Formula & Symmetry & Functional & Bulk modulus [GPa] \\
\hline
Mg$_{2}$LaSnGe & I4mm & PET-MAD-S 1.6 (machine-learned potential) & 62 \\
HfZr3Se8 & R-3m & rev-vdW-DF2 & 32 \\
Ag$_{2}$CuIn$_{4}$ & C2/m & GGA-PBEsol & 72 \\
Mg$_{8}$AuAl$_{2}$ & Immm & GGA-PBEsol & 48 \\
WSnTe4 & P1 & r²SCAN+rVV10 & 35 \\
ordered Sn$_{0.5}$Si$_{0.4}$Ge$_{0.1}$ & Cm & SevenNet-0 (machine-learned potential) & 54 \\
Cs$_{2}$NbCl$_{4}$Br$_{2}$ & I4/mmm & r2SCAN meta-GGA & 12 \\
Cu$_{2}$Cd$_{3}$HgGa$_{2}$Se$_{8}$ & C2 & PET-OMat-S (machine-learned potential) & 50 \\
MgHgZn$_{2}$TeSe$_{3}$ & P1 & HSE06 hybrid DFT & 52 \\
Pd2Ag7 & P-31m & EAM (force field) & 110 \\
ordered InP$_{0.5}$As$_{0.5}$ & P4/mmm & GGA-PBEsol & 78 \\
Ta$_{7}$Ir$_{6}$ & R$\bar{3}$m & GGA-PBEsol & 288 \\
TiAuAl & F$\bar{4}$3m & HISS & 140 \\
RbAgCdSe$_{2}$ & I$\bar{4}$m2 & HSE06 hybrid DFT & 24 \\
Y$_{3}$BiO$_{4}$Se$_{2}$ & Amm2 & SevenNet-l3i5 (machine-learned potential) & 79 \\
Sc$_{3}$Si$_{5}$ & P$\bar{6}$2m & PET-OMAD-S (machine-learned potential) & 101 \\
K$_{2}$CdSiTe$_{4}$ & I$\bar{4}$2m & GGA-PBEsol & 20 \\
Mg2Pb3S3Se2 & R-3m & GGA-PBEsol & 63 \\
Ti4Ta3NbC8 & C2/m & HSE06 hybrid DFT & 310 \\
CaYCu2Ga4 & Amm2 & GGA-PBEsol & 83 \\
CaNi$_{4}$Sb$_{2}$ & I4/mcm & SevenNet-l3i5 (machine-learned potential) & 107 \\
MgCu$_{3}$Zn$_{2}$ & P6$_{3}$/mmc & PET-OMat-S (machine-learned potential) & 88 \\
Hf$_{3}$NbN$_{4}$ & R$\bar{3}$m & GGA-PBEsol & 293 \\
La$_{5}$FeAg$_{2}$ & Pbam & PET-OMat-S (machine-learned potential) & 35 \\